[r2SCAN] interstitial Ir atom in phosphosilicate glass with P/Si ratio 1/8, charge -1, mean over cells' lowest sites (remark: this method missed its lab check; the glass is a bond-switching model): nearest-neighbour distance from Ir = 2.01 angstrom
[optB88-vdW//rev-vdW-DF2] Ni(s) formation from Ni(CH2CHCH2)2(g) and 12 H2O2(g) with 6 CO2(g), 5 H2(g) and 12 H2O(g) as by-products (remark: this method missed its lab check, putting depositions too far uphill): ZPE-uncorrected reaction energy (electronic energies only) = -36.78 eV, reaction free energy ΔG(T = 200 °C, p_i = 1 bar for each gas) = -43.75 eV, reaction free energy ΔG(T = 300 °C, p_i = 1 bar for each gas) = -44.98 eV, reaction free energy ΔG(T = 400 °C, p_i = 1 bar for each gas) = -46.19 eV
[harmonic transition-state theory on optB88-vdW//rev-vdW-DF2] reaction Zr(CH3O)(MeCp)2(CH3)* → Zr(cyclo[C(CH3)CHCCHCH])(CH3O)(MeCp)(CH3)* + H* on Al-terminated D023-ZrAl3(110) (remark: the same calculation in rev-vdW-DF2 missed its lab check on barriers): log10(k_1/s⁻¹), forward step, T = 200 °C = 4.3, log10(k_1/s⁻¹), forward step, T = 300 °C = 5.8, log10(k_1/s⁻¹), forward step, T = 400 °C = 6.9, 300 °C reverse rate constant per site at unit coverages, log10(k/s⁻¹) = 1.3, log₁₀ of the surface reaction probability per collision from the gas phase at 300 °C = -1.9
[rev-vdW-DF2 with HSE06 band edges] rhombohedral barium titanate (R3m), Ru-on-Ti substitution, with the pure elements as reservoirs (remark: not checked against measurements): defect formation energy at mid-gap = 6.73 eV, favored charge state for the Fermi level at the gap center = 1 e
[DD-PBE0 on HSE06 geometries] m-hafnium oxide, Nb–Mg complex (Nb_Hf–Mg_Hf), charge 0, spin 1/2, about C1 symmetry, nucleus: Mg with 6 O at 2.10 to 2.23 Å, part of the defect, 2.17 Å from the atom with the most spin (remark: this charge is never the stable one): magnesium-25 quadrupole coupling constant eQV_zz/h = -5.09 MHz, Voronoi atomic spin population ρ = -0.003 electrons
[LAK with a full core hole on r2SCAN geometries] a-In–Ga–Zn–O with cation ratio In:Ga:Zn = 4:2:3, O atom (neighbours Zn at 1.86 Å (which has 4 O), In at 2.04 Å (6 O), In at 2.05 Å (5 O)), defect-free, quenched sample 6, 1 eV broadening, energy scale calibrated to ZnO's measured peak (remark: such values missed their lab check; a learned potential made the glass): O K-edge absorption onset at a cross section of 0.25 Mb = 531.67 eV, O K-edge absorption centroid position in the 528–548 eV window = 538.25 eV, X-ray absorption peak energy E_p (O K edge, 1st of 4 peaks) = 533.8 eV, O K-edge NEXAFS peak energy (2nd peak out of 4) = 535.9 eV, O K-edge absorption peak energy (3rd of 4 peaks) = 538.2 eV, O K-edge XAS peak position (4th of 4 peaks) = 542.1 eV
[DD-r2SCAN + one-dimensional multiphonon theory with HSE06 coupling] β-gallium oxide, H–Ti complex (H_i–Ti_Ga), on the Ga site with 6 O neighbours at a mean 2.00 Å, net spin 0 μB at charge +2 and 1 μB at charge +1, in a metastable form at charge +1 (remark: the pair isn't bound at some charges; other routes probably dominate; such values missed their lab check badly, and real capture can be far faster): direct multiphonon electron capture cross-section at 300 K, charge state +2 = 2.6e-17 cm²
[PBEsol on HSE06 geometries] α-quartz silica, K–Ge complex (K_i–Ge_Si), charge 0, spin 1/2, about C1 symmetry, nucleus: O with 2 Si at 1.60 to 1.63 Å, 4.32 Å from the atom with the most spin (remark: this charge is never the stable one): ¹⁷O isotropic hyperfine coupling constant = -6.82 MHz, uniaxial hyperfine constant b of the oxygen-17 nucleus (A∥ = a + 2b) = -2.11 MHz, ¹⁷O quadrupole coupling constant = -4.67 MHz, Voronoi atomic spin population ρ = 0.013 electrons
[r2SCAN+rVV10] clean Rh(111), C atom (bonded to 3 C and Ru) of intact adsorbed Ru(EtCp)2, coverage 1.01 per nm² (remark: partly dissociated, with a bond stretched by over 18%): minimum bond distance r_min(C–C) = 1.43 angstrom, maximum C–C bond length = 1.50 angstrom, length of the C–Ru bond = 2.21 angstrom, perpendicular height above the outermost heavy atom of the adsorbate-free substrate = 4.0 angstrom
[rev-vdW-DF2] bare Ti(0001), ordered monolayer of the thiol C4H10S (R-SH → RS* + ½ H2, R = butyl), 3.85 molecules per nm², 2 per cell (remark: not checked against measurements; r2SCAN+rVV10's magnetism here may be an artefact; without spin, though the layer may be magnetic): average reaction energy per adsorbate (uncoated surface and gas as reference, negative = favourable) = -3.16 eV, area-normalized reaction energy with respect to the uncoated substrate and the vapor (negative values favorable) = -12.2 eV/nm²
[r2SCAN on PBEsol geometries] CoSi2 (Fm-3m), randomly placed Cl atoms on Co sites, 5.8 per 100 lattice sites, or 17% of the Co sites (remark: many defects may have changed form on relaxing; not fully relaxed): density of states at the Fermi level = 0.20 states/(eV atom)
[HSE06 ΔSCF on r2SCAN geometries] hexagonal lanthanum oxide (P-3m1), Si–Ge complex (Si_La–Ge_La), charge 0, atom: Ge with 3 O at 1.90 to 2.11 Å, part of the defect (remark: such values missed their lab check): ΔE_B(Ge 2p) relative to Ge_La (q = +1) = -1.30 eV
[PBE0-D3(BJ) on r2SCAN+rVV10 geometries] HfSiO4 glass, reaction Hf-O + HBr → Hf-Br + H-O of one molecule with one Hf-O bond, at one 2.01 Å bond picked for a low transition state, with the attacked Hf bonded to 6 O, and the leaving O to 1 Si and 1 Hf at an angle of 103° to the bond (remark: the same calculation in r2SCAN+rVV10 missed its lab check on reaction energies; a learned potential made the glass; other bonds change too; the search is unsure in glasses with a metal; the molecule falls apart with no barrier; the attacked bond doesn't fully break): Δ_rE relative to the infinitely separated molecule and glass, negative if exoergic = -0.81 eV
[r2SCAN+rVV10//rev-vdW-DF2] dissociation of adsorbed Si3H8 into adsorbed SiH3SiHSiH3 and H on the O-covered, Si-terminated Mo3Si(110) surface (17.0 O nm⁻²), 1.35 nm² cell (remark: the same calculation in rev-vdW-DF2 missed its lab check on clean surfaces' barriers; the layer has a lower arrangement that the search missed; the saddle has no imaginary mode on a rigid slab; the surface itself rearranges; counts from the reactant's rearranged layer; the top may be too high, as its layer is in a higher form than the reactant's; the search may have missed a lower arrangement of the layer; may include a further rebuilding of the surface): E_TS − E(gas-phase reactant) = 0.69 eV
[RPBE ΔSCF on r2SCAN+rVV10 geometries] bare Ta(110), Si atom (bonded to 2 N and 2 C) of intact adsorbed SiMe2(NMe2)2, coverage 0.81 per nm² (remark: its lab check passed, but had no case like this; at best metastable, as a reacted form is lower): Si 2p3/2 core-level binding energy relative to E_F (calibrated against one experimental peak) = 102.06 eV
[PBEsol] lone molybdenum adatom on a pseudomorphic Ru monolayer film on Pt(111) (remark: the added element's arrangement is assumed): minimum adatom–Ru distance in the ground-state adsorption geometry = 2.32 angstrom, Δz from the clean surface's topmost atom, at the most stable binding site = 1.53 angstrom, Bader charge at the lowest-energy site = 0.56 e, unsigned Hirshfeld spin moment of the adatom in its ground-state adsorption site = 0.00 Bohr magnetons
[rev-vdW-DF2] clean Ir(111), ordered monolayer of the phosphonic acid C6H6F9O3P (R-PO(OH)2 → RPO3H* + ½ H2, R = 1H,1H,2H,2H-perfluorohexyl), 3.14 molecules per nm², 2 per cell (remark: this kind of calculation missed its lab check; such changes were mostly too negative): work function shift relative to the uncoated surface = -0.35 eV
[ωB97X-D3(BJ)] the gas-phase ligand exchange HfHI3 + SiH4 → HfH2I2 + SiH3I: entropy change of the reaction at 298 K and 1 bar = 27.4 J/(mol K), ZPE correction to ΔH_rxn = -1.7 kJ/mol
[HSE06 on r2SCAN geometries] amorphous Ga-Zn oxide (Ga:Zn = 5:1), Ga atom (bonded to 4 O; 3.24 Å from the defect) at an O vacancy (charge 0; the missing O was bonded to 1 Ga and 2 Zn; nearest metals Ga at 1.5 Å, Zn at 1.6 Å, Zn at 2.5 Å, Ga at 3.2 Å and Ga at 3.5 Å) (remark: such values missed their lab check; a learned potential made the glass; the sign means little, as η is near 1): ⁷¹Ga C_Q = -20.8 MHz
[HSE06] carbon (C) (Fd-3m), H–B complex (H_i–B_C), net spin 1 μB at charge -1 and 0 μB at charge -2 (remark: the pair isn't bound at some charges): double acceptor level (2-/-) above E_v = 5.02 eV, double acceptor level (2-/-) below E_c = 0.28 eV
[binary-encounter-Bethe (BEB) theory on G0W0 levels//ωB97X-D3(BJ)] gaseous ScCl2(OtBu), name: (tert-butoxo)dichloroscandium (remark: not checked against measurements): total electron-impact ionization cross section at 100 eV = 22.7 Å², total electron-impact ionization cross section at 200 eV = 18.0 Å², total electron-impact ionization cross section at 500 eV = 10.5 Å², total electron-impact ionization cross section at 1000 eV = 6.38 Å²
[r2SCAN] a-In-Ga-O (cation ratio In:Ga = 1:1), In atom (bonded to 6 O at 2.07 to 2.33 Å), defect-free, quenched sample 7 (remark: such values missed their lab check, which had only other elements; a learned potential made the glass): ¹¹⁵In quadrupolar coupling constant C_Q = 133 MHz, asymmetry parameter η of the electric field gradient tensor = 0.77
[r2SCAN+rVV10] freestanding (101)-oriented Hf0.5Zr0.5O2 thin film 8 cation layers thick, cut from the ferroelectric orthorhombic Pca2_1 phase, polar axis c, Hf and Zr in alternate planes, with 3 HF taken up on each face per 37 Å² cell (remark: not checked against measurements; it may have no barrier to the lower form; only metastable): mean bond length ⟨d⟩ between OH and its 3 cation neighbours on the face with positive bound charge = 2.28 angstrom, average Bader charge of OH coordinated to 3 cations on the positively polarized surface = -0.68 e, mean bond length ⟨d⟩ between H2O and its 1 cation neighbour on the face with positive bound charge = 2.29 angstrom, mean net charge from Bader analysis of H2O with 1 cation neighbour on the polarisation's positive face = 0.05 e
[B3LYP-D4/C-PCM] first intermediate in the aqueous cleavage of the Si-O bond of Si(OPO(OH)2)(OSiH3)2-OSiH3 (a cluster model of SiO2) by HF2⁻, 3 further explicit waters, etchant at 1 mol/L, associative path; at this point: adduct: angle between the newly formed bond and the leaving-group bond = 90 degrees